Compound & System & Functional & Remark & Result \\
\hline
electron-impact dissociative attachment of ZrOCl gas forming ZrO and Cl⁻ & - & B2GP-PLYP-D3(BJ)//ωB97X-D3(BJ) & not checked against measurements; a ground state's spin is unsure & thermochemical threshold energy at 0 K 1.34 eV \\
p(2×2) asymmetric-dimer model of clean Si(100) & one impact of a neutral 25 eV He atom, target at 0 K, bombarded at normal incidence, line of incidence 1.79 Å from Si in the surface plane and 0.84 Å from Si 1.4 Å beneath it, depth zero at the highest host atom, negative on the vacuum side & r2SCAN molecular dynamics & one trajectory, not a mean & depth of the projectile (at 453.6 fs) 1.96 Å \\
one Zr atom on free-standing monolayer 1H-WS2 with two S vacancies, one in each face and as close as they can be & - & r2SCAN+rVV10 & not checked against measurements & barrier to pass through the sheet from where it lands 4.96 eV \\
silicon-doped InP (F-43m) with a dopant concentration of 7.3×10²⁰ atoms/cm³ (3.7% of the phosphorus replaced) & periodic doping with neutral atoms, cell held at the pristine r2SCAN+rVV10 size and shape & r2SCAN & not checked against measurements & mean linear lattice strain if the cell were freed 0.093 %; linear lattice strain per dopant density 1.28 Å³; calculated change in the band gap from the dopants' lattice strain alone -0.016 eV \\
shorted PbTiO₃-based FeCAP (P4mm phase, (001) orientation) with Pt(001) electrodes & 17 cation planes thick, ending in TiO2, fcc Pt strained to fit the film, abrupt single-domain model, with Hf in place of all the outermost cations at its top interface, polarized toward the top interface & r2SCAN+rVV10 & not checked against measurements & out-of-plane polarization in the film's middle as a share of the bulk's 109 % \\
gaseous EtPO3H2 & name: ethylphosphonic acid & ωB97M-V//ωB97X-D3(BJ) & - & change in the cation's energy on relaxing from the neutral's geometry -0.74 eV \\
Ga₂O₃ with an amorphous structure & O atom (of a hydroxyl; neighbours Ga at 1.86 Å (which has 4 O), Ga at 1.96 Å (5 O); H at 0.994 Å; 0.99 Å from the defect) at interstitial H (charge +1; as a hydroxyl; nearest metals Ga at 2.4 Å, Ga at 2.5 Å, Ga at 2.6 Å, Ga at 2.7 Å and Ga at 3.2 Å), 1 eV smearing, energy calibration from the experimental ZnO peak position & r2SCAN with a full core hole & not checked against measurements; a learned potential made the glass & peak cross-section of the O K-edge absorption (1st of 2 peaks) 1.12 Mb; peak cross-section of the O K-edge absorption (2nd of 2 peaks) 1.43 Mb \\
acetic acid adsorbed on hydroxylated monoclinic HfO2(001), with 7.6 bridging OH per nm² & coverage 0.95 per nm², intact & r2SCAN+rVV10 & at best metastable, as a reacted form is lower in r2SCAN+rVV10 & deformation energy of the surface 0.38 eV; deformation energy of the adsorbate 0.21 eV; interaction energy of the deformed adsorbate and surface -1.98 eV; nonlocal dispersion term of the adsorption energy -0.27 eV \\
gas-phase reaction GaEt3(NMe3) → GaEt3 + NMe3 & - & PBE0-D3(BJ) & this method missed its lab check & bond dissociation enthalpy at 298 K 78.1 kJ/mol; reaction entropy at 298 K and 1 bar 171 J/(mol K) \\
gas-phase reaction Ru(C2H5)Cp(CO)2 + cyclo[NHSiH2NHSiH2] → Ru(cyclo[NSiH2NHSiH2])Cp(CO)2 + C2H6 & second reactant: a molecular model of a silazane ring of two Si; surface modeled: silicon nitride & PW6B95-D3(BJ)//ωB97X-D3(BJ) & not checked against measurements; a structure keeps a stray imaginary mode & activation enthalpy at 298 K (from separated reactants, singlet path) 216.9 kJ/mol \\
amorphous In-Ga oxide (In:Ga = 3:1) & O atom (of a hydroxyl; neighbours In at 2.14 Å (which has 6 O), In at 2.25 Å (6 O), In at 2.27 Å (6 O); H at 0.995 Å; 0.99 Å from the defect) at an O vacancy holding two H (charge +2; as one H on metal and a hydroxyl; the missing O was bonded to 1 In and 2 Ga; nearest metals In at 1.8 Å, Ga at 1.8 Å, Ga at 2.7 Å, Ga at 2.9 Å and Ga at 3.5 Å) & HSE06 on r2SCAN geometries & such values missed their lab check; a learned potential made the glass & quadrupole coupling C_Q of ¹⁷O -4.53 MHz; field-gradient asymmetry η 0.48 \\
α-cristobalite SiO₂(101) slab with single (Q3) silanols at a coverage of 4.9 nm⁻² & C atom (in C8H23HfN4; bonded to 3 H and N; C-N 1.45 Å; one of 2 alike) of the adsorbed product of the step O-Hf(NEtMe)3* + Me2NNH2 → O-Hf(NEtMe)2(NHNMe2)* + HNEtMe (earlier: Hf(NEtMe)4 binds at O-H and loses NEtMe as HNEtMe), adsorption density 0.61 nm⁻² & r2SCAN ΔSCF on r2SCAN+rVV10 geometries & its lab check passed, but had no case like this; the product may have lower forms & core-level C 1s binding energy (from the vacuum level of the adsorbate-free surface, calibrated to one measured line) 290.65 eV \\